First-principles data

| compound | symmetry | theory | E_surf [J/m^2] |
|---|---|---|---|
| V2Ru3In(0001) surface | #164 | r2SCAN meta-GGA | 1.75 |
| LaMgPd(21-30) surface | #189 | DFT (PBEsol) | 1.05 |